Computed values

With PBE+D3(BJ), we obtain for In3GaSe4 (Pm) an effective mass of electrons of 0.07 mₑ.
With LDA, we obtain for a nanosheet of trigonal MoSeTe (P-3m1, No. 164) (layer count 3) an effective mass of electrons of 0.56 mₑ.
When TiO2 (anatase, I41/amd) is measured, the electron mass is 1 m_e (smallest effective mass, slightly oxygen-deficient). Calculations on rutile TiO2 (P42/mnm) with GGA-PBEsol (remark: doubtful) yield an effective mass of electrons of 0.83 mₑ.
With GGA-PBEsol, we obtain for tetragonal Al2InGaP4 (P-42m, No. 111) an effective mass of electrons of 0.20 mₑ.
With GGA-PBEsol, we obtain for rhombohedral Cs4SnGeCl12 (R-3m, No. 166) an effective mass of electrons of 0.61 mₑ.
Calculations on Na4Ni2AlGaF14 (C2/m) with optB88-vdW (remark: not the ground state; doubtful) yield an effective mass of electrons of 4.09 mₑ.
Calculations on trigonal InGa5Al3Sb3As6 (P31m, No. 157) with r²SCAN yield an effective mass of electrons of 0.07 mₑ.
Calculations on triclinic Zr2Br5Cl3 (P1, No. 1) with TPSS (remark: doubtful) yield an effective mass of electrons of 3.37 mₑ.